Simulation summary

## MgGeAs2 (I-42d), self-trapped hole
DFT (r2SCAN) results
remark: no self-trapped carrier was found
trapping energy: 0.00 eV

## Zn₄Se₃S (No. 160), hole trapped by its own lattice distortion
DFT (r2SCAN) results
remark: no self-trapped carrier was found
trapping energy: 0.00 eV

## NdEr₃S₆ (No. 11), hole trapped by its own lattice distortion
DFT (r2SCAN) results
remark: no self-trapped carrier was found
trapping energy: 0.00 eV

## orthorhombic perovskite BiInO₃ (No. 33), small electron polaron
DFT (r2SCAN) results
trapping energy: 0.51 eV
level below conduction band: 1.84 eV
distortion energy: 1.33 eV

## rhombohedral YOF (R-3m), self-trapped electron
DFT (r2SCAN) results
remark: the carrier may be free
trapping energy: 0.66 eV
level below conduction band: 1.89 eV
distortion energy: 1.23 eV
hopping barrier: 0.66 eV

## Sn3GeO8 (Immm), self-trapped electron
DFT (r2SCAN) results
remark: no self-trapped carrier was found
trapping energy: 0.00 eV

## Mg₂TaN₃ (No. 12), small electron polaron
DFT (r2SCAN) results
remark: no self-trapped carrier was found
trapping energy: 0.00 eV

## BaAl₄O₇ (No. 31), small electron polaron
DFT (r2SCAN) results
remark: no self-trapped carrier was found
trapping energy: 0.00 eV

## Ba₂MgB₆O₁₂ (No. 148), hole trapped by its own lattice distortion
DFT (r2SCAN) results
trapping energy: 0.90 eV
level above valence band: 2.28 eV
distortion energy: 1.38 eV
hopping barrier: 0.42 eV

## wurtzite CdSe, hole trapped by its own lattice distortion
r2SCAN+rVV10 results
remark: no self-trapped carrier was found
trapping energy: 0.00 eV

## pseudocubic Si₃P₄ (No. 215), hole trapped by its own lattice distortion
DFT (r2SCAN) results
remark: no self-trapped carrier was found
trapping energy: 0.00 eV

## antifluorite Na₂Se (No. 225), small electron polaron
r2SCAN+rVV10 results
remark: no self-trapped carrier was found
trapping energy: 0.00 eV